DFT results

Compound  Symmetry  System  Method  Remark  Result
In-Ga-Zn oxide (amorphous, 1:4:1 metal atomic ratio)  -  O atom (bonded to 1 In, 1 Ga and 1 Zn at 1.82 to 2.19 Å), quenched sample no. 6, free of defects  HSE06 on r2SCAN geometries  such values missed their lab check; a learned potential made the glass  ¹⁷O NMR quadrupolar coupling parameter C_Q 4.33 MHz
amorphous GaZnO_x (Ga/Zn = 1/5)  -  Zn atom (bonded to 4 O; 3.45 Å from the defect) at interstitial H (charge -1; as H on metal; nearest metals Zn at 1.7 Å, Zn at 1.7 Å, Zn at 2.2 Å, Zn at 2.8 Å and Zn at 3.4 Å)  LAK on r2SCAN geometries  such values missed their lab check; a learned potential made the glass; usually not the lowest form at this charge; the sign means little, as η is near 1  ⁶⁷Zn quadrupolar coupling constant C_Q 16.4 MHz
hexagonal La2O3  P-3m1  Al on La's site next to a vacancy of O, charge -1, spin 1/2, on the O site with 4 La at a mean 2.39 Å, about Cs symmetry, nucleus: La with 7 O at 2.36 to 2.83 Å, 3.79 Å from the atom with the most spin, mean of 2 alike  DD-PBE0 on HSE06 geometries  hardly checked against measurements for such a metal; the orbital term is left out, and may be large; the isotropic part lacks core polarization  isotropic HFCC for lanthanum-139 -6.82 MHz; lanthanum-139 axial hyperfine parameter b (with A∥ = a + 2b) 1.51 MHz
hydroxylated monoclinic HfO2 (001) with a bridging OH density of 7.6 nm⁻²  -  reaction O-H* + O-SiCl3* → (O)2SiCl2* + HCl (later ligand exchange; following O-H* + SiCl4 → O-SiCl3* + HCl; the grafted Si is bonded to two O and one OH of the surface), A_cell = 1.06 nm²  HSE06-D3(BJ)//r2SCAN+rVV10  not checked against measurements  E(separated products) − E(initial state) 0.37 eV; ΔE to the adsorbed products (before desorption) -0.16 eV; desorption energy of the gaseous byproduct 0.54 eV
LaF3(0001)  -  reaction La* + F* + CF3COOH(g) → La(CF3COO)* + HF(g) at a top La atom (originally bonded to 9 F), 1.33 nm² cell  rev-vdW-DF2//r2SCAN+rVV10  not checked against measurements  reaction energy for uptake of the ligand -0.14 eV
cuprite red copper oxide  -  Ni interstitial migration, path: the lowest for long-range travel, charge 0  r²SCAN  a rival form or path lies close; not checked against measurements  migration volume (positive if pressure raises the barrier) -0.7 Å³; biaxial strain sensitivity of the activation energy for migration, (001) plane, tension positive, signed minimum over orientations -22 meV/%; rate of change of the diffusion barrier with equibiaxial tensile strain in the (001) plane, highest value over orientations 16 meV/%; (∂Em/∂ε)_min over orientations, uniaxial stress along [110], tension positive -50 meV/%; highest change in migration barrier per unit tensile strain over all orientations, uniaxial stress along [110] 41 meV/%
hafnium zirconate (HfZrO4)  Pc  Ta substitutional on Hf, total magnetic moment 1 μB for q = -2 and 0 μB for q = -3  r²SCAN  one charge is never the lowest (negative U); a lower electronic state was found; the carrier changes its orbital on the way; such barriers missed their lab check, and real ones can be far lower  classical thermal barrier for electron capture from the 1D configuration-coordinate model, starting charge state -2 0.28 eV; Marcus barrier for electron capture in charge state -2 0.15 eV
OH-covered amorphous SiO2 (4.1 nm⁻²)  -  etch step (*O)2Si(OH)2 + HF(g) + NH3(g) → (*O)SiF(OH)2 + *OH + NH3(g) (HF breaking the Si-O back bond, with NH3 as the proton's relay), 1.45 nm² cell, Si site starting with 1.60, 1.63, 1.64 and 1.64 Å bonds to O  HSE06-D3(BJ)//r2SCAN+rVV10  not checked against measurements; a proton is already shared or passed in the adsorbed state; one patch of a glass that a learned potential made; one site of one small amorphous model; the surface is metastable, as it has a lower form  initial-state coadsorption energy E_coads for both molecules (negative values indicate binding) -1.76 eV
amorphous InGaO_x (In/Ga = 1/1)  -  In atom (with a share of the trapped electrons; neighbours O at 2.18, 2.20, 2.27 and 2.33 Å; nearest metal Ga at 2.60 Å; 2.45 Å from the defect) at interstitial H (charge -1; as a hydroxyl; nearest metals In at 2.4 Å, Ga at 2.6 Å, In at 2.8 Å, Ga at 3.1 Å and Ga at 3.3 Å)  LAK ΔSCF on r2SCAN geometries  not checked against measurements; a learned potential made the glass; metals trap two of the electrons, and in HSE06 such forms are almost never as stable as charge +1; without the cell's charged background, about 0.2 eV higher per unit of positive charge  EB(In 3d) − ⟨EB(In 3d, defect-free film)⟩ -0.15 eV
(0001) β-Si3N4 bearing 6.0 Si-H bonds and 6.0 NH groups per nm²  -  etch step (*N)2(*NH)SiH + HF(g) + HF(g) → (*N)(*NH)SiHF + *NH + HF(g) (HF breaking the Si-N back bond (to *N), with a second HF as the proton's relay), A_cell = 1.50 nm²  r2SCAN+rVV10  this method missed its lab check on barriers  E(TS) − E(adsorbed reactants) 0.83 eV; transition-state energy relative to the separated reactants -0.21 eV; reverse activation energy relative to the adsorbed products 0.27 eV
protonolysis reaction WH3Br2(g) + H2(g) → WH4Br(g) + HBr(g)  -  -  ωB97X-D3(BJ)  -  W-H bond length in the first product (bond formed by the reaction) 1.68 Å; W-H Mayer BO (bond formed, product 1) 0.95; q_W (Hirshfeld, product 1) 0.39 e; H-Br distance (new bond, second product) 1.42 Å; Mayer bond order between the newly bonded H and Br atoms in the second product 0.99
reactant complex of the gas-phase oxygen transfer Ru(cymene) + N2O → RuO(cymene) + N2  -  triplet; cymene: p-cymene  PBE0-D3(BJ)//ωB97X-D3(BJ) (ωB97X-V for some structures)  not checked against measurements  enthalpy minus the summed enthalpies of the isolated reactants, all at 298 K -79.6 kJ/mol